Simulation summary

Compound, System, Functional, Remark, Result
WCl5(ads) on bare β-phase Ga2O3(010), 0.73 intact molecules per nm², rev-vdW-DF2//r2SCAN+rVV10, "not checked against measurements; the surface is metastable, as it has a lower form; at best metastable, as a reacted form is lower in r2SCAN+rVV10; a bond of the surface opens", "adsorption energy, defined as E(adsorbate/surface) − E(surface) − E(free adsorbate) -3.34 eV"
a-Al2O3/a-InGaZn4O7 stack, Zn atom (bonded to 4 O at 1.98 to 2.22 Å; 2.5 Å from the defect's centre; 1.2 Å into the amorphous Al2O3 from the interface) at N on O's site with added H (charge +5; spin moment 1 μB; 1.1 Å into the amorphous InGaZn4O7 from the interface) in a stack, PBEsol ΔSCF on HSE06 geometries, atoms' shifts narrowly missed their lab check; one small model of the interface; includes a wider rearrangement of the stack; atoms move off their sites; includes this model's interface dipole, "Zn 2p binding energy shift due to initial-state effects, relative to the line averaged over the interior of the amorphous InGaZn4O7 before the defect is introduced 1.59 eV; Zn 2p final-state shift, referenced to the mean peak position in the interior of the pristine amorphous InGaZn4O7 0.35 eV"
amorphous In-Ga-Zn oxide (In:Ga:Zn = 3:2:1), "O atom (neighbours Ga at 1.81 Å (which has 4 O), Ga at 1.88 Å (5 O), In at 2.10 Å (6 O); 3.44 Å from the defect) at an O vacancy (charge 0; the missing O was bonded to 3 In and 1 Ga; nearest metals In at 1.9 Å, In at 2.1 Å, In at 2.4 Å, Ga at 2.4 Å and Ga at 3.7 Å)", r2SCAN with a full core hole, such values missed their lab check; a learned potential made the glass; it may ionize in a larger cell, change in oxygen K-edge X-ray absorption onset energy from that of the same atom without the defect -0.08 eV; O K-edge XAS centroid shift vs. the same atom in the defect-free structure 0.12 eV
α-Al2O3, "Hf–Si complex (Hf_{Al}–Si_{Al}), charge -1, spin 1/2, about C3 symmetry, nucleus: O with 4 Al at 1.86 to 1.98 Å, 3.0 Å from the atom with the most spin, mean of 3 alike", DD-PBE0 on HSE06 geometries, this charge is never the stable one, isotropic ¹⁷O hyperfine constant A_iso -33.0 MHz; ¹⁷O anisotropic hfi parameter (A∥ − a)/2 -3.54 MHz; electric quadrupole interaction constant eQV_zz/h of O-17 2.36 MHz; Voronoi atomic spin population ρ 0.042 electrons